At the DFT-r2SCAN level, an O atom (bonded to 2 Ga and 1 Zn; 2.83 Å from the defect) at an O vacancy holding one H (charge -1; as H on metal; the missing O was bonded to 1 Ga and 3 Zn; nearest metals Zn at 2.0 Å, Ga at 2.0 Å, In at 2.1 Å, Zn at 2.8 Å and Ga at 2.9 Å) in amorphous InGaZnO4 (cooled at 3 K/ps) (remark: such values missed their lab check; a learned potential made the glass; metals trap two of the electrons, and in HSE06 such forms are almost never as stable as charge +1) shows a C_Q(¹⁷O) of 4.84 MHz and a quadrupole asymmetry parameter η of 0.33.